Simulation summary

compound & system & theory & remark & log10 of the site-normalised net rate (s⁻¹) at 150 °C, parallel reactions not considered & log10 of the site-normalised net rate (s⁻¹) at 250 °C, parallel reactions not considered & log10 of the site-normalised net rate (s⁻¹) at 350 °C, parallel reactions not considered & log10 of the site-normalised net rate (s⁻¹) at 450 °C, parallel reactions not considered \\
\hline
methylated amorphous SiO2 (a model of SiOCH), with 2.8 Si-CH3 and 1.4 OH per nm², carrying the product of O-H* + Ru(PhEt)(Et-chd) → O-Ru(PhEt)(Et-chd·H)* & reaction Ru(PhEt)(Et-chd·H)* + H2 → RuH(PhEt)* + Et-chd·H2, 1.45 nm² cell, gas at 10 Pa & transition-state theory on r²SCAN+rVV10 & not checked against measurements; a higher saddle may lie on the way; a lower path may exist; an unconfirmed saddle; its electronic state is in doubt; one patch of a glass that a learned potential made; the slab may have a lower form; with estimated vibrations & -12.5 & -9.5 & -7.5 & -6.1 \\